First-principles data

GGA-PBEsol gives AlZn2AgSc4 (10-10) (space group R-3m, #166) (5.5 Å thin film) an electron work function of 3.22 eV.